Q: What does DFT-r2SCAN give for InAlP2 (P-4m2) with Zn on 6.25% of the Al sites (6.8×10²⁰ cm⁻³) (ordered alloy, periodic array of neutral dopants, at the undoped r2SCAN lattice, no spin-orbit coupling) (remark: not checked against measurements)?
A: The undoped-host energy of the Γ–Z conduction valley 0.21 of the way from Γ toward Z, measured from the CBM is 0.134 eV, the change on doping in the energy of the conduction valley at 0.21 of the way from Γ to Z relative to the band edge is -0.012 eV, the energy of the conduction valley at R relative to the band edge in the undoped host is 0.267 eV and the doped-minus-undoped energy of the conduction valley at R relative to the conduction band edge is -0.027 eV.